DFT results

compound  functional  remark  forward activation barrier from the adsorbed reactant [eV]
CH<sub>2</sub>OH_ads → CHOH_ads + H_ads on silicon-terminated TiSi<sub>2</sub>(111) with the C54 structure  r²SCAN+rVV10//rev-vdW-DF2  the same calculation in rev-vdW-DF2 missed its lab check  0.93